Simulation summary

1. Si(001)-(2×1) with SB steps having rebonded edges and H passivation away from the reaction site, reaction SiH2I2(g) → SiH2I* + I* (dissociative adsorption) at two neighbouring rebonded atoms at a step's foot (bare Si and bare Si), in-plane supercell area 4.73 nm²: transition-state theory on r2SCAN+rVV10 (remark: this method missed its lab check on barriers) log10 k (s⁻¹) for barrier crossing from the adsorbed state, 800 °C 11.9, log10 k (s⁻¹) for barrier crossing from the adsorbed state, 1000 °C 12.0